B3LYP-D4/C-PCM gives the fifth transition state in the aqueous cleavage of the Ge-N bond of GeF3-NHGe(OH)3 (a cluster model of the oxidised surface of a nitride of Ge) by OH⁻ (3 further explicit waters, etchant at 1 mol/L, associative path; at this point: Ge-N breaks) a Ge–N distance to the leaving group of 3.081 Å and an imaginary frequency magnitude of 59 cm⁻¹.